r2SCAN run on amorphous InGaZnO4 (cooled at 270 K/ps), Ga atom (bonded to 4 O; 2.81 Å from the defect) at interstitial H (charge +1; as a hydroxyl; nearest metals Zn at 2.3 Å, Zn at 2.4 Å, Ga at 2.5 Å, Ga at 2.8 Å and In at 3.2 Å) (remark: such values missed their lab check; a learned potential made the glass; the sign means little, as η is near 1) finished: gallium-71 quadrupolar coupling C_Q = -12.0 MHz, EFG asymmetry parameter η = 0.94